Computed values

MACE-MPA-0 (machine-learned potential) predicts that CoNiGe4 (space group R-3m) has a ΔHf of -0.17 eV/atom.
PBEsol gives NbVO4 (space group Cmmm) (SL with (m, n) = (1, 1)) an electronic density of states near the Fermi level (within about 0.4 eV) of 0.538 states/eV per atom, a spin polarization near EF of 76.69 % and a maximum site-projected spin moment of 1.485 μ_B.
When SrTiO3 (Pm-3m) is measured, the band gap is 3.3 eV (perovskite). PBE predicts that cubic strontium titanium trioxide (space group Pm-3m) has a theoretical band gap of 1.87 eV.
PBE+D3(BJ) predicts that a freestanding sheet of InSbSeTe2 (bilayer, 180° twist, Te on top of In) has an a of 4.181 Å, a ⟨dNN⟩ of 2.931 Å, a thickness between the outermost atoms of 16.48 Å and a spacing d between monolayer centers in the bilayer of 9.684 Å.